Computed values

formula  symmetry  case  functional  remark  result
TaN  P$\bar{6}$m2  free-standing 0.46 nm diameter [10-10] nanowire, 8-atom Ta$_{4}$N$_{4}$ repeat unit  r2SCAN  partly reconstructed from the ideal cut  electronic DOS per atom at the Fermi energy (smearing applied, Fermi energy in the bandgap) 0.000 states/(eV atom)
Al  Fm$\bar{3}$m  free-standing 0.92 nm thick (111) film, 4-layer slab  r2SCAN  -  electronic density of states at the Fermi energy, N(E$_{F}$) 0.426 states/(eV atom)
Ir  Fm$\bar{3}$m  free-standing 0.67 nm thick (111) film, thickness: 3 atomic layers, adsorbate: O (ordered, top side only), coverage: 7.8 atoms/nm²  PBEsol + non-self-consistent spin-orbit coupling on rescaled r2SCAN geometries  functionals differ widely on its moments  electronic density of states D(E$_{F}$) per atom of the conducting material 1.36 states/(eV atom)
Ag  Fm$\bar{3}$m  free-standing 1.51 nm diameter [110] nanowire, 30-atom repeat unit  RPBE on rescaled r2SCAN geometries  -  electronic density of states at the Fermi energy, N(E$_{F}$) 0.354 states/(eV atom)
Rh  Fm$\bar{3}$m  free-standing 0.76 nm thick (100) film, thickness: 4 atomic layers, adsorbate: O (ordered, top side only), coverage: 6.9 atoms/nm²  PBEsol on rescaled r2SCAN geometries  -  electronic density of states D(E$_{F}$) per atom of the conducting material 1.72 states/(eV atom)
Mo  Im$\bar{3}$m  free-standing 3 nm thick (100) film, 19-layer slab  r2SCAN  -  electronic density of states at the Fermi energy, N(E$_{F}$) 0.568 states/(eV atom)
Ru  P6$_{3}$/mmc  randomly placed interstitial B atoms, 12.0 for every 100 atomic sites of the perfect crystal  PBEsol  -  electronic density of states at the Fermi energy, N(E$_{F}$) 0.82 states/(eV atom)
NiAl  Pm$\bar{3}$m  free-standing 0.91 nm diameter [100] nanowire, 16-atom Al$_{8}$Ni$_{8}$ repeat unit  RPBE on rescaled r2SCAN geometries  functionals differ widely on its moments  electronic density of states at the Fermi energy, N(E$_{F}$) 0.911 states/(eV atom)